DFT results

According to PET-OMAD-S (machine-learned potential), BaZn2InSn (P4/nmm, No. 129) has a lowest zone-centre optic mode frequency (negative when imaginary) of 18.62 1/cm.
According to r2SCAN+SOC, the (101) surface of VWSn (I4/mmm) (6.2 Å film) (remark: doubtful: it includes the strain energy of another functional's geometry) has a specific surface energy of 2.2 J m-2.
According to GGA-PBEsol, CrFe3Ir4 (I4/mmm, No. 139) (remark: doubtful) has a lowest zone-centre optic mode frequency (negative when imaginary) of 92.75 1/cm.
At the r²SCAN level, Ti substituting for Y (17-fold site) in Y3Ag3Ga8 (C2/m) (1 in 6) (remark: doubtful) shows a density of states N(E) averaged over approximately E_F ± 0.4 eV of 0.309 states/eV per atom, a near-E_F spin polarization of 17.02 %, a cell spin magnetic moment of 1.425 Bohr magnetons and a largest single-site spin moment (m_max) of 1.299 Bohr magnetons.